DFT results

Q: What does r2SCAN meta-GGA give for an O atom (bonded to 1 In and 3 Zn; 2.69 Å from the defect) at an O vacancy holding two H (charge +2; as one H on metal and a hydroxyl; the missing O was bonded to 1 In, 1 Ga and 2 Zn; nearest metals Ga at 1.8 Å, In at 2.1 Å, Zn at 2.4 Å, Zn at 2.5 Å and In at 3.5 Å) in InGaZnO4 (amorphous, quench rate = 270 K/ps) (remark: not checked against measurements; a learned potential made the glass; without the cell's charged background, about 0.2 eV higher per unit of positive charge; with the core hole its sign may differ)?
A: The initial-state ΔBE(O 1s) vs. the O mean in the defect-free film is 0.39 eV and the change in the atom's initial-state O 1s binding energy on introducing the defect is 0.44 eV.